Simulation summary

AlPdSrBa in R3m, no. 160, (11-20) surface, 6.6 Å film
functional: DFT-r2SCAN
surface energy: 0.59 J/m²

Pt3Pd7 in C2/m, (100) surface, 20.6 Å film
functional: r2SCAN+SOC
remark: doubtful: it includes the strain energy of another functional's geometry
surface energy: 1.98 J/m²

Mg2Zn3STe4 in R3m, (11-20) surface, 8.6 Å film
functional: MS0
remark: doubtful: it includes the strain energy of another functional's geometry
surface energy: 0.32 J/m²

TlSbO4 in Cmmm, (100) surface, 10.3 Å film
functional: DFT-r2SCAN
surface energy: 1.88 J/m²

FePTe in P2<sub>1</sub>/c, no. 14, (001) surface, 5.5 Å film
functional: DFT (LDA)
remark: doubtful: it includes the strain energy of another functional's geometry
surface energy: 1.11 J/m²

TlRbI<sub>2</sub> in R3m, no. 160, (11-20) surface, 7.4 Å film
functional: r2SCAN+SOC
remark: doubtful: it includes the strain energy of another functional's geometry
surface energy: 0.16 J/m²

CuGeNO in Pmc2<sub>1</sub>, no. 26, (110) surface, 8.4 Å film
functional: PBEsol+D3(BJ)
remark: doubtful: it includes the strain energy of another functional's geometry
surface energy: 1.56 J/m²

Zr<sub>7</sub>Hf<sub>2</sub> in P-62m, no. 189, (10-10) surface, 14.9 Å film
functional: WC
remark: doubtful: it includes the strain energy of another functional's geometry
surface energy: 1.92 J/m²

SnV<sub>2</sub> in I4/mmm, no. 139, (100) surface, 6.5 Å film
functional: MACE-MPA-0 (machine-learned potential)
surface energy: 1.72 J/m²

Al<sub>5</sub>Ni<sub>4</sub>Ru in P4/mmm, no. 123, (110) surface, 8.3 Å film
functional: MACE-MPA-0 (machine-learned potential)
surface energy: 1.68 J/m²

ordered HgSe<sub>0.5</sub>Te<sub>0.5</sub> in Pmn2<sub>1</sub>, no. 31, (010) surface, 9.0 Å film
functional: DFT-r2SCAN
surface energy: 0.13 J/m²

Nb<sub>2</sub>TaC<sub>3</sub> in P4/nmm, no. 129, (100) surface, 6.3 Å film
functional: DFT-r2SCAN
surface energy: 3.31 J/m²